Simulation summary

O8 Sr6 Zr1 in Fm-3m, cubic, P = 6 GPa by HSE06 => volume per atom 16.5 Å^3/atom